According to LAK on r2SCAN geometries, an O atom (bonded to 1 In and 2 Ga; 3.05 Å from the defect) at an O vacancy holding one H (charge -1; as H on metal; the missing O was bonded to 2 In and 2 Zn; nearest metals In at 1.7 Å, Zn at 1.8 Å, In at 2.1 Å, Zn at 2.3 Å and Ga at 3.4 Å) in amorphous InGaZnO4 of low density (5.24 g/cm³) (remark: such values missed their lab check; a learned potential made the glass; it may ionize in a larger cell; metals trap two of the electrons, and in HSE06 such forms are almost never as stable as charge +1) has a ¹⁷O quadrupolar coupling constant C_Q of 4.56 MHz.